Calculations on AgLaZnIn2 (I4mm) with r2SCAN+rVV10 yield a near-Fermi-level density of states (DOS, window half-width ≈ 0.2 eV) of 0.465 states/eV per atom.
Calculations on Cu2TlBSe4 (I-4, tetragonal) with SevenNet-l3i5+D3(BJ) (machine-learned potential) (remark: without LO-TO splitting) yield a highest Γ-point phonon frequency of 512 cm⁻¹.
With BLYP+D3, we obtain for GaAlB3N5 (R3m, rhombohedral) an atomic volume of 8.1 Å³ per atom.
With r2SCAN+rVV10, we obtain for Mo3SSe2Te3 (P3m1, trigonal) an atomic volume of 22.6 Å³ per atom.
With MGGAC, we obtain for KClF6 (R-3, rhombohedral) (uniaxial strain ε = +2.25% along [11-20]) a theoretical lowest direct band-gap energy E_dir of 3.650 eV.
Calculations on ordered Ge0.5Sn0.5STe (P3m1, trigonal) (fixed TiSnS2Te2 cell) with LDA yield a near-Fermi-level density of states (DOS, window half-width ≈ 0.2 eV) of 0.487 states/eV per atom.
Calculations on ordered CuGa0.5Al0.5O2 (P-3m1, trigonal) with PBEsol yield a long-wavelength index of refraction (isotropic average) of 2.406 and a linear birefringence (e-ray index minus o-ray index) of -0.320.
Calculations on Cu3Sn (I4/mmm, tetragonal) with SG4 yield a near-Fermi-level density of states (DOS, window half-width ≈ 0.2 eV) of 0.236 states/eV per atom.
With r2SCAN, we obtain for Ta3Mo2 (I4/mmm) an atomic volume of 16.9 Å³ per atom.
Calculations on LaNiSn (P4/nmm, tetragonal) with vdW-DF3-opt2 yield a near-Fermi-level density of states (DOS, window half-width ≈ 0.2 eV) of 0.635 states/eV per atom.
With HSE06, we obtain for CaSrAgGa (F-43m, cubic) a near-Fermi-level density of states (DOS, window half-width ≈ 0.2 eV) of 0.591 states/eV per atom and a Fermi velocity averaged over the Fermi surface of 6.525 10⁵ m/s.
Calculations on Mg2Cu (P63/mmc) (on the lattice of Mg2Pd) with r2SCAN+rVV10 yield a theoretical energy gap of 0.00 eV. Measurements on unstrained Mg2Cu (Fddd) find a band gap of 0 eV (metallic, no gap).